Calculated properties

r2SCAN meta-GGA predicts that In2GaAlAs4 (space group Cm) has a mean interatomic distance between arsenic and its 4 nearest neighbouring atoms of 2.553 Å.